| crystal | system | functional | remark | energy of the equally strained parent crystal relative to the unstrained bulk monoclinic (P21/c) phase [meV per cation] |
|---|---|---|---|---|
| freestanding Hf$_{0.5}$Zr$_{0.5}$O$_2$ membrane with (100) faces and 8 cation layers, derived from the tetragonal P42/nmc polymorph | indexed on a 3.6 × 3.6 × 5.2 Å cell, Hf and Zr in alternate planes, at -1.5% biaxial strain, bare | LDA on r²SCAN+rVV10 geometries | not checked against measurements | 75.4 |
| free-standing cubic (P-43m) HfO$_2$(111) slab with 5 cation layers | at -4.5% biaxial strain, bare, held to its symmetry | LDA on r²SCAN+rVV10 geometries | not checked against measurements | 207.1 |